According to r²SCAN with independent particles and HSE06's gap, Bi4Ti3O12 (Aea2) has a V_d of 22.2, a polarization anisotropy of the absorption onset of 0.14 eV, an ion-clamped dielectric constant within the independent-particle approximation (IPA) of 5.67, a theoretical maximum solar cell efficiency for a film 500 nm thick of 0.0 % and a linear absorption coefficient at a wavelength of 589 nm of 0.00 per μm. According to r²SCAN with independent particles and HSE06's gap, orthorhombic perovskite LaO3Sc has a V_d of 42.2, a polarization anisotropy of the absorption onset of 0.21 eV, an ion-clamped dielectric constant within the independent-particle approximation (IPA) of 4.17, a theoretical maximum solar cell efficiency for a film 500 nm thick of 0.0 % and a linear absorption coefficient at a wavelength of 589 nm of 0.00 per μm. At the r²SCAN with independent particles and HSE06's gap level, O8SnTi3 (P2) shows a V_d of 21.4, a polarization anisotropy of the absorption onset of 0.12 eV, an ion-clamped dielectric constant within the independent-particle approximation (IPA) of 5.20, a theoretical maximum solar cell efficiency for a film 500 nm thick of 0.0 % and a linear absorption coefficient at a wavelength of 589 nm of 0.00 per μm. At the r²SCAN with independent particles and HSE06's gap level, GeN3P (P21) shows a V_d of 40.2, a polarization anisotropy of the absorption onset of 0.12 eV, an ion-clamped dielectric constant within the independent-particle approximation (IPA) of 4.07, a theoretical maximum solar cell efficiency for a film 500 nm thick of 0.0 % and a linear absorption coefficient at a wavelength of 589 nm of 0.00 per μm. At the r²SCAN with independent particles and HSE06's gap level, Ge2O5Sr (Pbam) shows a V_d of 45.3, a polarization anisotropy of the absorption onset of 0.11 eV, an ion-clamped dielectric constant within the independent-particle approximation (IPA) of 3.48, a theoretical maximum solar cell efficiency for a film 500 nm thick of 0.0 % and a linear absorption coefficient at a wavelength of 589 nm of 0.00 per μm. According to r²SCAN+rVV10 with independent particles and HSE06's gap, In2MnNiO6 (P21/c) has a V_d of 10.9, a polarization anisotropy of the absorption onset of 0.02 eV, an ion-clamped dielectric constant within the independent-particle approximation (IPA) of 5.74 and a linear absorption coefficient at a wavelength of 589 nm of 0.00 per μm. According to r²SCAN+rVV10 with independent particles and HSE06's gap, AgCl6K2Rh (P-3m1) has a V_d of 18.8, a polarization anisotropy of the absorption onset of 0.27 eV, an ion-clamped dielectric constant within the independent-particle approximation (IPA) of 3.39, a theoretical maximum solar cell efficiency for a film 500 nm thick of 3.3 % and a linear absorption coefficient at a wavelength of 589 nm of 0.00 per μm. At the r²SCAN with independent particles and HSE06's gap level, wolframite-type O4ScTa (P2/c) shows a V_d of 36.5, a polarization anisotropy of the absorption onset of 0.11 eV, an ion-clamped dielectric constant within the independent-particle approximation (IPA) of 4.34, a theoretical maximum solar cell efficiency for a film 500 nm thick of 0.0 % and a linear absorption coefficient at a wavelength of 589 nm of 0.00 per μm. According to r²SCAN with independent particles and HSE06's gap, hexagonal perovskite H3MgRb has a V_d of 24.6, a polarization anisotropy of the absorption onset of 0.61 eV, an ion-clamped dielectric constant within the independent-particle approximation (IPA) of 3.19, a theoretical maximum solar cell efficiency for a film 500 nm thick of 0.0 % and a linear absorption coefficient at a wavelength of 589 nm of 0.00 per μm. According to r²SCAN+U with independent particles and r²SCAN+U's gap, Mg3NiO4 (Pm-3m) has a V_d of 22.9, a polarization anisotropy of the absorption onset of 0.00 eV, an ion-clamped dielectric constant within the independent-particle approximation (IPA) of 3.59, a linear absorption coefficient at a wavelength of 589 nm of 0.00 per μm and a theoretical maximum solar cell efficiency for a film 50 nm thick of 0.0 %. According to r²SCAN with independent particles and G0W0's gap, N3NaSi2 (Cmc21) has a V_d of 57.1, a polarization anisotropy of the absorption onset of 0.14 eV, an ion-clamped dielectric constant within the independent-particle approximation (IPA) of 3.54, a theoretical maximum solar cell efficiency for a film 500 nm thick of 0.0 % and a linear absorption coefficient at a wavelength of 589 nm of 0.00 per μm.